DFT (PBEsol) gives W on the Al site at the coincidence interface between RuAl(110) and Si-terminated 3C-SiC(111) (one solute atom per 1.64 nm², matched at 13:20 surface cells, rotated by 16.1°, SiC strained by 0.8% and -1.3%) (remark: not checked against measurements; an idealized interface, with no sites tried inside the SiC) a ΔE_seg for the lowest-energy segregation site, bulk RuAl substitutional reference (negative = attractive) of 0.12 eV.

RPBE gives Co substituting for Al at the coincidence interface of RuAl(110) with N-terminated TiN(111) (one solute atom per 1.64 nm², matched at 13:21 surface cells, rotated by 11.3°, TiN strained by 1.7% and -1.2%) (remark: not checked against measurements; an idealized interface, with no sites tried inside the TiN) a ΔE_seg for the lowest-energy segregation site, bulk RuAl substitutional reference (negative = attractive) of -0.12 eV.

r2SCAN meta-GGA predicts that tungsten substituting for ruthenium at the Σ7 (321)[-111] symmetric tilt grain boundary in CsCl-type RuAl (substituting for Ru 1.4 Å from the boundary plane, one solute atom per 1.00 nm²) (remark: not checked against measurements) has a segregation energy relative to a substitutional site in bulk RuAl (negative = favorable segregation) of -0.56 eV.

r2SCAN meta-GGA predicts that Ti substituting for Ru at the RuAl(110)/Ta-terminated WC-type TaN(0001) coincidence interface (substituting on the most open Ru site, one solute atom per 1.51 nm², matched at 6:10 surface cells, rotated by 24.7°, TaN strained by 1.6% and -0.5%) (remark: not checked against measurements; an idealized interface, with no sites tried inside the TaN) has a segregation energy relative to a substitutional site in bulk RuAl (negative = favorable segregation) of 0.54 eV.

RPBE predicts that W substituting for Al at the coincidence interface of RuAl(110) with O-terminated α-quartz SiO2(0001) (one solute atom per 1.26 nm², matched at 10:6 surface cells, rotated by 0°, SiO2 strained by 1.1% and -1%) (remark: not checked against measurements; an idealized interface, with no sites tried inside the SiO2; the partner has distorted; the host has moments that may be an artifact; the interface was relaxed in a higher electronic state) has a ΔE_seg for the lowest-energy segregation site, bulk RuAl substitutional reference (negative = attractive) of 0.63 eV.